First-principles data

Compound & Space group & System & Method & Distance between the Al-As neighbours that the load stretches most (at 0% shear strain) [Å] & Distance between the Al-As neighbours that the load stretches most (at 1.4% shear strain) [Å] & Distance between the Al-As neighbours that the load stretches most (at 3.5% shear strain) [Å] & Distance between the Al-As neighbours that the load stretches most (at 7% shear strain) [Å] & Distance between the Al-As neighbours that the load stretches most (at 10.5% shear strain) [Å] & Distance between the Al-As neighbours that the load stretches most (at 14% shear strain) [Å] \\
\hline
AlAs & F-43m & in shear on (001) along [100], other stresses relaxed & r²SCAN & 2.457 & 2.463 & 2.470 & 2.485 & 2.501 & 2.518 \\